formula & symmetry & case & functional & average volume per atom [A^3/atom] \\
\hline
BaMg2AsBi & P3m1 & Cm atomic arrangement with 50% mixed pairs & PET-OMat-S (machine-learned potential) & 31 \\